Computed values

crystal  space group  system  method  calculated minimum direct energy gap [eV]
KBaAs  F-43m  on the lattice of KBaSb  r2SCAN meta-GGA  1.477